Simulation summary

r2SCAN predicts that Al_Ru at the (0001) I1 stacking fault in hexagonal Ru (P6_3/mmc) (remark: this method missed its lab check; the reference site may not be converged) has a change in the fault energy per 1% of sites (estimated for a dilute random solution) of -13.4 mJ/m².